Task: estimate the ωB97M-V/SMD//B3LYP-D4 result for the aqueous cleavage of the Si-Ge bond of SiH2(GeH3)-GeH3 (a cluster model of SiGe) by HF2⁻ (3 further explicit waters, etchant at 1 mol/L, an alternative to the lowest path found, associative path) (remark: this method missed its lab check; rough, as a constrained structure stands in for a saddle; ωB97M-V's barriers for Ge and SiGe are far above those from measured etch rates).
Answer: Gibbs energy barrier at 25 °C (largest rise from the reactants or any minimum reached first) 84.5 kJ/mol

Q: What does PBE0-D3(BJ)//ωB97X-D3(BJ) give for gaseous BN (name: boron mononitride) (remark: this method's mean absolute error is over its lab check's limit)?
A: The adiabatic electron affinity is 2.91 eV.